Crystal, Space group, Method, Result
Co2 Ni1 Zr2, #15, r2SCAN meta-GGA, ⟨V_Bader⟩(Zr) 14.2 Å^3; ⟨V_Bader⟩(Co) 15.4 Å^3; ⟨V_Bader⟩(Ni) 15.6 Å^3
FeNi5Zn2, I4/mmm, r2SCAN meta-GGA, ⟨V_Bader⟩(Fe) 10.2 Å^3; ⟨V_Bader⟩(Ni) 11.5 Å^3; ⟨V_Bader⟩(Zn) 11.2 Å^3
Ca5 Pd4, #62, r2SCAN meta-GGA, ⟨V_Bader⟩(Ca) 15.0 Å^3; ⟨V_Bader⟩(Pd) 35.8 Å^3
Co12 Ho2 P7, #174, r2SCAN meta-GGA, ⟨V_Bader⟩(Ho) 13.5 Å^3; ⟨V_Bader⟩(Co) 10.3 Å^3; ⟨V_Bader⟩(P) 13.7 Å^3
Y3CBr5, P-1, r2SCAN+rVV10, ⟨V_Bader⟩(Y) 15.6 Å^3; ⟨V_Bader⟩(C) 15.6 Å^3; ⟨V_Bader⟩(Br) 36.8 Å^3
As5 Ca2 Cu6, #139, r2SCAN meta-GGA, ⟨V_Bader⟩(Ca) 13.8 Å^3; ⟨V_Bader⟩(Cu) 13.8 Å^3; ⟨V_Bader⟩(As) 22.3 Å^3
F6 Ga1 Hg1 Li1, #163, r2SCAN meta-GGA, ⟨V_Bader⟩(Li) 2.8 Å^3; ⟨V_Bader⟩(Hg) 18.1 Å^3; ⟨V_Bader⟩(Ga) 6.4 Å^3; ⟨V_Bader⟩(F) 13.8 Å^3
Br1 Cl2 Ge1 I1 Tl2, #107, r2SCAN+rVV10, ⟨V_Bader⟩(Tl) 32.5 Å^3; ⟨V_Bader⟩(Ge) 15.6 Å^3; ⟨V_Bader⟩(I) 49.0 Å^3; ⟨V_Bader⟩(Br) 40.2 Å^3; ⟨V_Bader⟩(Cl) 26.9 Å^3